Calculated properties

[LDA] Ge7C [P-43m]: crystallographic density Dx = 5.607 g/cm3, ⟨dNN⟩ = 2.208 angstrom, unit-cell parameter a = 5.362 angstrom, average nearest-neighbor distance around C (CN = 4) = 2.087 angstrom, average nearest-neighbor distance around Ge (CN = 4) = 2.364 angstrom
[PBEsol] Ga2Li2Se3S [Cm]: crystallographic density Dx = 3.946 g/cm3, ⟨dNN⟩ = 2.361 angstrom, unit-cell parameter a = 13.43 angstrom, b = 3.939 angstrom, lattice constant c = 6.814 angstrom, conventional unit cell angle β = 99.77 degrees
[PBEsol] NaBH4 [P42/nmc]: crystallographic density Dx = 1.182 g/cm3, ⟨dNN⟩ = 1.430 angstrom, min. internuclear distance = 1.231 angstrom [experiment: NaBH4 (Fm-3m): density = 1.08 g/cm³]
[PBEsol] Sn4SrBa3O12 [Pmm2]: crystallographic density Dx = 6.938 g/cm3, ⟨dNN⟩ = 2.190 angstrom, unit-cell parameter a = 5.819 angstrom, b = 8.209 angstrom, lattice constant c = 5.845 angstrom, average nearest-neighbor distance around Sr (CN = 5) = 2.703 angstrom